NaBa4C12H8 in P3m1
functional: r2SCAN+rVV10
formation energy: -0.30 eV/atom